When K3BiCd2O6 in C2/m is calculated with HSE06, the theoretical band gap is 2.60 eV.
We ran r2SCAN on MnGaN2 in I-42d and found that its density is 5.52 g/cm³, its energy above competing phases is 193 meV/atom, its cohesive energy is 4.32 eV/atom and its states at Fermi level is 0.15 per eV per atom.
We ran r2SCAN on the (0001) surface of InTi2N MAX phase and found that its surface energy is 1.82 J/m².
When FeMgAs in P4/nmm (double counting: fixed, bands: pbesol, kelvin: 600) is calculated with PBEsol+DMFT at 600 K with a fixed double counting, paramagnetic, the paramagnet's gap by DMFT is 0.0 eV, the paramagnet's largest lasting local moment along one axis by DMFT is 2.26 μB and the largest instantaneous local moment along one axis by DMFT is 2.54 μB.
We ran r2SCAN on ZnScNb2N5 in R-3m and found that its volume is 11.8 Å³ per atom.
We ran r2SCAN on ScNiO2 in C2/m and found that its density is 4.48 g/cm³, its energy above competing phases is 181 meV/atom and its cohesive energy is 6.11 eV/atom.
We ran PBEsol on Pb10Pd10CoZr10Li in C222 (remark: the magnetic order is undecided) and found that its largest atomic moment is 1.04 μB, its magnetisation is 0.00 T, its size of the spin polarisation at Fermi level is 0.00 % and its lead of parallel spins over the best other order is -2 meV per magnetic atom.
We ran r²SCAN+U on tetragonal spinel Rh2CuO4 and found that its net moment is 0.14 μB per atom.